First-principles data

At the ωB97M-V/SMD//B3LYP-D4 with no outer waters level, aqueous [Cu(C4H4O5)(H2O)3]⁻ (roughly seesaw, singlet, ligand bound by 1 carboxyl O, protonated at alcohol O; ligand, in any protonation state: L-malate) shows a HOMO energy of -8.129 eV, a LUMO energy (may be a diffuse state) of 0.644 eV, a continuum solvation energy of -350.6 kJ/mol and a dipole moment (about the center of mass) of 19.04 D.